First-principles data

compound; system; theory; remark; thermochemical threshold at 0 K [eV]
gas-phase dissociative ionization e⁻ + HfCp(NH2)3 → Hf(NH2)3⁺ + Cp + 2 e⁻; -; ωB97M-V//ωB97X-D3(BJ); not checked against measurements; 10.17
gas-phase dissociative electron attachment e⁻ + ZrMe2 → ZrMe⁻ + CH3; -; PBE0-D3(BJ)//ωB97X-D3(BJ); "not checked against measurements; a ground state's spin is unsure"; 2.38
the gas-phase dissociative ionization e⁻ + ZnH(SiMe3) → Zn(SiMe3)⁺ + H + 2 e⁻; -; CCSD(T)//ωB97X-D3(BJ); not checked against measurements; 9.17
dissociative electron attachment to gas-phase RuH(PF3)3 yielding H⁻ and Ru(PF3)3; -; B2GP-PLYP-D3(BJ)//ωB97X-D3(BJ); "not checked against measurements; a ground state's spin is unsure"; 2.08
gas-phase DEA reaction YH2 + e⁻ → YH⁻ + H; -; CCSD(T)//ωB97X-D3(BJ); not checked against measurements; 2.18
gas-phase dissociative ionization e⁻ + SnH2(NMe2) → SnH(NMe2) + H⁺ + 2 e⁻; -; ωB97M-V//ωB97X-D3(BJ); not checked against measurements; 14.94
gas-phase dissociative electron attachment e⁻ + AlCl2(OiPr) → AlCl2 + OiPr⁻; -; r2SCAN-D4//ωB97X-D3(BJ); not checked against measurements; 2.95
gas-phase ion-pair formation e⁻ + SeH(NMe2) → SeH⁻ + NMe2⁺ + e⁻; -; B2GP-PLYP-D3(BJ)//ωB97X-D3(BJ); "not checked against measurements; a ground state's spin is unsure; the ion is taken intact, though it has a lower isomer"; 8.75
the gas-phase dissociative ionization e⁻ + InCl(OEt) → In(OEt)⁺ + Cl + 2 e⁻; -; r2SCAN-D4//ωB97X-D3(BJ); not checked against measurements; 10.40
ion-pair production in the gas phase (e + ZrF2(OH) → ZrF(OH)⁺ + F⁻ + e); -; ωB97M-V//ωB97X-D3(BJ); not checked against measurements; 10.22
gas-phase dissociative electron attachment e⁻ + Ru(allyl)Br(CO)3 → RuBr(CO)3⁻ + allyl; -; B2GP-PLYP-D3(BJ)//ωB97X-D3(BJ); not checked against measurements; -0.37
gas-phase ion-pair formation e⁻ + SnMe3(SiH3) → SnMe3⁺ + SiH3⁻ + e⁻; -; PBE0-D3(BJ)//ωB97X-D3(BJ); not checked against measurements; 7.79
gas-phase dissociative ionization e⁻ + AlH2(iBu) → AlH(iBu)⁺ + H + 2 e⁻; -; ωB97M-V//ωB97X-D3(BJ); not checked against measurements; 9.63
gas-phase dissociative electron attachment e⁻ + Ta(OEt)3 → Ta(OEt)2⁻ + OEt; -; r2SCAN-D4//ωB97X-D3(BJ); "not checked against measurements; a ground state's spin is unsure; a structure keeps a stray imaginary mode"; 4.42
gas-phase electron-impact dissociative ionization SbH2Br + e⁻ → H⁺ + SbHBr + 2e⁻; -; PBE0-D3(BJ)//ωB97X-D3(BJ); not checked against measurements; 16.23
the gas-phase dissociative ionization e⁻ + NiCl2(NMe3) → NiCl2⁺ + NMe3 + 2 e⁻; -; r2SCAN-D4//ωB97X-D3(BJ); "not checked against measurements; a ground state's spin is unsure"; 12.71
gas-phase electron-impact dissociative ionization RuF2Cl2 + e⁻ → Cl⁺ + RuF2Cl + 2e⁻; -; r2SCAN-D4//ωB97X-D3(BJ); "not checked against measurements; a ground state's spin is unsure"; 15.53
gas-phase dissociative electron attachment e⁻ + WCl5(NCMe) → WCl4(NCMe)⁻ + Cl; NCMe: acetonitrile; r2SCAN-D4//ωB97X-D3(BJ); not checked against measurements; 1.02
gas-phase dissociative ionization e⁻ + Nb(OMe)2 → Nb(OMe)⁺ + OCH3 + 2 e⁻; -; r2SCAN-D4//ωB97X-D3(BJ); not checked against measurements; 11.15
the gas-phase dissociative electron attachment e⁻ + AlH2(NiPr2) → AlH2 + NiPr2⁻; -; ωB97M-V//ωB97X-D3(BJ); not checked against measurements; 3.31
gas-phase dissociative electron attachment e⁻ + Hf(OEt) → Hf + OEt⁻; -; CCSD(T)//ωB97X-D3(BJ); "not checked against measurements; an atom's spin-orbit lowering may be too small"; 3.68
gas-phase dissociative electron attachment e⁻ + IrMe2 → IrMe + CH3⁻; -; ωB97M-V//ωB97X-D3(BJ); not checked against measurements; 2.55
the gas-phase dissociative electron attachment e⁻ + Zr(vinyl)Cl3 → Zr(vinyl)Cl2 + Cl⁻; -; r2SCAN-D4//ωB97X-D3(BJ); not checked against measurements; 1.36
dissociative electron attachment to gas-phase SnH3(SiH3) producing SnH3⁻ and SiH3; -; PBE0-D3(BJ)//ωB97X-D3(BJ); not checked against measurements; 0.95
gas-phase dissociative electron attachment e⁻ + TaO(OMe)3 → Ta(OMe)3⁻ + O; -; PBE0-D3(BJ)//ωB97X-D3(BJ); not checked against measurements; 8.16
gas-phase ion-pair formation e⁻ + Ru(allyl)I(CO) → Ru(allyl)(CO)⁺ + I⁻ + e⁻; -; ωB97M-V//ωB97X-D3(BJ); not checked against measurements; 6.74
gas-phase dissociative electron attachment e⁻ + W(iPr)F5 → WF5⁻ + iPr; -; r2SCAN-D4//ωB97X-D3(BJ); not checked against measurements; -0.15
the gas-phase dissociative ionization e⁻ + RhH(PF3)2 → Rh(PF3)2⁺ + H + 2 e⁻; -; B2GP-PLYP-D3(BJ)//ωB97X-D3(BJ); not checked against measurements; 10.28
the gas-phase dissociative ionization e⁻ + Ti(SH)3 → Ti(SH)2 + SH⁺ + 2 e⁻; -; r2SCAN-D4//ωB97X-D3(BJ); not checked against measurements; 13.88
electron-impact ion-pair formation from gas-phase BCl2(NH3) producing BCl2⁻ and NH3⁺; -; CCSD(T)//ωB97X-D3(BJ); not checked against measurements; 9.78
ion-pair production in the gas phase (e + HfCl2(NH3) → HfCl(NH3)⁺ + Cl⁻ + e); -; PBE0-D3(BJ)//ωB97X-D3(BJ); not checked against measurements; 7.27
gas-phase dissociative ionization e⁻ + PH2(SiMe3) → PH(SiMe3) + H⁺ + 2 e⁻; -; B2GP-PLYP-D3(BJ)//ωB97X-D3(BJ); not checked against measurements; 16.96